* isolated neutral Y–Sb atom pair, lowest electronic state found, spin-unrestricted: scalar-relativistic Hartree-Fock (remark: unlike r2SCAN's) net number of unpaired spins (0.3 Å apart) 4, net number of unpaired spins (0.45 Å apart) 4, net number of unpaired spins (1.8 Å apart) 2
* atomic H adsorbate/CoSi2(110) (mixed Co/Si termination): optB88-vdW//rev-vdW-DF2 (remark: the same calculation in rev-vdW-DF2 missed its lab check) formation energy (against H2(g)) -0.23 eV
* cluster of 4 Ru atoms on Rh(111), unreacted with the surface: r²SCAN+rVV10 (remark: this method missed its lab check; the slab's magnetism may be an artefact; its magnetic state differs between methods) energy of the heaped or upright form less the flat-lying form 1.38 eV
* isolated neutral Ne–Ga atom pair, lowest electronic state found, relative to the separate atoms: scalar-relativistic CCSD(T) (remark: not checked against measurements) interaction energy (1.1 Å apart) 29.82 eV, interaction energy (1.2 Å apart) 18.51 eV, interaction energy (1.3 Å apart) 11.77 eV, interaction energy (1.4 Å apart) 7.687 eV, interaction energy (1.5 Å apart) 5.157 eV, interaction energy (1.6 Å apart) 3.547 eV